DFT results

gas-phase electron-impact dissociative ionization Mo(O)HCl + e⁻ → H⁺ + MoOCl + 2e⁻ by CCSD(T)//ωB97X-D3(BJ) (remark: not checked against measurements; some of this molecule's thresholds have a large triples correction) => 0 K thermochemical threshold energy 16.50 eV
atomic oxygen incorporated interstitially just below the Al-terminated (001) facet of θ-CuAl2, least tightly bound of 4 adsorbed O per cell (5.5 per nm²), incorporated at its most favorable site up to 2.15 Å into the slab, with the others kept on the surface by rev-vdW-DF2 => vibrational wavenumber of O in the frozen host (lowest of its three modes) 339 cm^-1, wavenumber ν̃ of the second highest of three localised oxygen vibrations in a static lattice 422 cm^-1, highest of the three vibrational frequencies of O (host atoms fixed) 574 cm^-1
PH3 adsorbate on the clean (111) surface of rhodium, molecularly adsorbed at 1.01 per nm² by r2SCAN+rVV10 (remark: at best metastable, as a reacted form is lower in r2SCAN+rVV10) => surface distortion energy 0.10 eV, adsorbate deformation energy 0.06 eV, interaction energy of the strained adsorbate and surface in the distortion/interaction analysis -2.12 eV, nonlocal correlation contribution to the adsorption energy (dispersion) -0.24 eV, ΔZPVE upon adsorption 0.09 eV, highest adsorbate harmonic frequency 2404 cm^-1
GaAs (F-43m) with a substitutional magnesium concentration of 1.4×10²¹ cm⁻³ (6.25% of the gallium sublattice), neutral dopants in a periodic supercell, undoped r2SCAN lattice parameters, without SOC by LAK on r2SCAN geometries (remark: not checked against measurements) => EV − EF 0.307 eV, E_CBM − EF 1.781 eV
B(OEt)3 adsorbed on hydroxylated α-Al2O3(0001), with 15.3 bridging OH per nm², molecularly adsorbed at 0.73 per nm² by r2SCAN+rVV10 => surface distortion energy 0.03 eV, adsorbate deformation energy 0.07 eV, interaction energy of the strained adsorbate and surface in the distortion/interaction analysis -1.11 eV, nonlocal correlation contribution to the adsorption energy (dispersion) -0.56 eV
HCl adsorbed on the clean TiN(100) surface, coverage 0.86 per nm², reacted: split into Cl (on Ti) and H (on Ti), 1 Cl-H bond opened by r2SCAN+rVV10 in VASP (remark: this method missed its lab check) => adsorption energy of the reacted state relative to the gas-phase molecule (negative if exothermic) -1.74 eV
α-quartz SiO2 [P3221], Tc on Si's site, charge +2, spin 1/2, about C2 symmetry, nucleus: Si with 4 O at 1.58 to 1.73 Å, 3.26 Å from the atom with the most spin, mean of 2 alike by PBEsol on HSE06 geometries => Voronoi spin population of the atom 0.005 electrons
monoclinic HfO2 [P21/c], La on Hf's site, charge 0, spin 1/2, about C1 symmetry, nucleus: O with 1 O at 2.10 Å and 4 Hf at 2.19 to 2.46 Å, 2.1 Å from the atom with the most spin by r2SCAN on HSE06 geometries (remark: in a test radical the isotropic part was over 25% off the all-electron value) => isotropic part of the ¹⁷O hyperfine tensor -93.2 MHz, A_dip(¹⁷O) (A∥ = A_iso + 2A_dip) -69.3 MHz
the reaction Ti(CH3CH(CH2)CH3)(N(CH3)2)2Cl* → Ti(CH3C(CH2)CH3)(N(CH3)2)2Cl* + H* on Al-terminated γ-TiAl(110) by optB88-vdW//rev-vdW-DF2 (remark: this method puts whole depositions too far uphill) => ΔrE for separately adsorbed species 0.08 eV
clean Cu(111), one impact of a neutral 5 eV H atom, impact along the surface normal, target point offset 0.1 Å from the highest Cu, initial lateral distances 0.10 Å to top Cu and 1.36 Å to subsurface Cu (2.1 Å deep), substrate temperature 0 K, at the time of maximum force on the incident particle by r2SCAN molecular dynamics (remark: one trajectory, not a mean; leaves out the loss to the electrons, which may be larger) => force experienced by the projectile 40.6 eV/Å, distance between the projectile and the nearest Cu atom 0.91 angstrom, projectile depth coordinate measured from the host's highest atom (positive into the solid) -0.90 angstrom
Ti3SiC2 (titanium carbosilicide) [P63/mmc], W diffusing by the vacancy mechanism, substituting for Si, as a complex with a vacant Si site by PBEsol on r2SCAN geometries (remark: the same calculation in r2SCAN missed its lab check) => activation energy of diffusion at a fixed vacancy concentration 0.97 eV
charge-compensated Yb-doped tetragonal HfO2 (P42/nmc) with Yb on 6.25% of cation sites and vacancies on 1.56% of O sites, fully relaxed Hf30Yb2O63 supercell, one special quasi-random structure by r2SCAN+rVV10 (remark: this method missed its lab check) => relative energy with respect to the ferroelectric Pca2_1 phase 43.0 meV per formula unit